Computed values

cubic perovskite CsCdF3 in Pm-3m, -2.4% biaxial strain in the (001) plane, other dimensions held; LDA; strain energy per atom: 12.09 meV atom⁻¹; mean biaxial stress (tension positive): -5.126 GPa
ordered Ba0.5Ca0.5TiO3 in Fm-3m, cubic, +1.5% biaxial strain in the (111) plane; r2SCAN+SOC; strain energy per atom: 6.480 meV atom⁻¹; mean biaxial stress (tension positive): 5.594 GPa
Na2BaMgPNO8 in P3, trigonal, +3.6% uniaxial strain along [11-20]; PET-OMAD-S (machine-learned potential); strain energy per atom: 5.244 meV atom⁻¹; uniaxial stress (tension positive): 3.937 GPa
ordered Mg0.5Zn0.5O in P3m1, trigonal, -1% biaxial strain in the (10-10) plane; rigid-ion Morse (force field); strain energy per atom: 0.958 meV atom⁻¹; mean biaxial stress (tension positive): -1.294 GPa
MoSSe, sheet, +6% biaxial strain in its plane; PBEsol; strain energy per atom: 92.24 meV atom⁻¹; mean in-plane 2D stress (positive = tensile): 7.538 N/m
In2GaAl3As6 in Cm, monoclinic, -1% biaxial strain in the (010) plane; SevenNet-l3i5 (machine-learned potential); strain energy per atom: 1.731 meV atom⁻¹; mean biaxial stress (tension positive): -1.087 GPa
ScCu2InO4 in C2/m, +1% biaxial strain in the (010) plane; PBEsol; strain energy per atom: 2.228 meV atom⁻¹; mean biaxial stress (tension positive): 2.894 GPa
ordered Ga0.5Al1.5O3 in Cm, monoclinic, +1.6% uniaxial strain along [001]; SevenNet-l3i5 (machine-learned potential); strain energy per atom: 2.103 meV atom⁻¹; uniaxial stress (tension positive): 4.190 GPa
SrLiSn in P63/mmc, hexagonal, +0.5% biaxial strain in the (0001) plane; TPSS; strain energy per atom: 0.345 meV atom⁻¹; mean biaxial stress (tension positive): 0.394 GPa
AgCuAl6 in P4/mmm, tetragonal, +1.6% biaxial strain in the (001) plane; PET-OMAD-S (machine-learned potential); strain energy per atom: 2.650 meV atom⁻¹; mean biaxial stress (tension positive): 1.645 GPa
ordered BaZr0.5Ti0.5O3 in P4/mmm, tetragonal, +2% biaxial strain in the (100) plane, other dimensions held; rigid-ion Morse (force field); strain energy per atom: 13.28 meV atom⁻¹; mean biaxial stress (tension positive): 7.349 GPa
InGaO3 in R3c, rhombohedral, +0.8% uniaxial strain along [11-20]; PBEsol; strain energy per atom: 0.502 meV atom⁻¹; uniaxial stress (tension positive): 1.822 GPa
MgCdZnO3 in Cm, monoclinic, +4.5% shear strain between [010] and [001]; SevenNet-l3i5 (machine-learned potential); strain energy per atom: 4.503 meV atom⁻¹; shearing stress (τ): 2.334 GPa
SiGe5N8 in Pm, -1.2% biaxial strain in the (001) plane; CHGNet 0.3.0 (machine-learned potential); strain energy per atom: 2.345 meV atom⁻¹; mean biaxial stress (tension positive): -2.575 GPa
In7N2P3As2 in Cm, monoclinic, -0.5% biaxial strain in the (010) plane; MACE-MPA-0+D3(BJ) (machine-learned potential); strain energy per atom: 0.463 meV atom⁻¹; mean biaxial stress (tension positive): -0.643 GPa
Te-I, +2.4% uniaxial strain along [0001]; r2SCAN+rVV10; strain energy per atom: 2.913 meV atom⁻¹; uniaxial stress (tension positive): 1.182 GPa